a-SiO$_{2}$ (4.1 OH/nm²), reaction O-[C3H9Si]* + Ru(EtCp)(dmpd) → O-Ru(EtCp)* + [C3H9Si]dmpd (Ru(EtCp)(dmpd) = (2,4-dimethylpentadienyl)(ethylcyclopentadienyl)ruthenium) at a full inhibitor layer of (dimethylamino)trimethylsilane (bound by SiMe3(NMe2) + H* → SiC3H9* + C2H7N; 2.8 per nm²), less one molecule per cell,, lateral cell area 1.45 nm², under 10 Pa of gas / transition-state theory on rev-vdW-DF2//r2SCAN+rVV10 (remark: not checked against measurements; a higher saddle may lie on the way; from a constrained structure, not a true saddle; one patch of a glass that a learned potential made; the separated products may be too high; the slab has a lower form; with estimated vibrations) / common logarithm of the net per-site reaction rate in s⁻¹ at 150 °C, competition from other reactions ignored: -32.0 / common logarithm of the net per-site reaction rate in s⁻¹ at 250 °C, competition from other reactions ignored: -25.4 / common logarithm of the net per-site reaction rate in s⁻¹ at 350 °C, competition from other reactions ignored: -20.9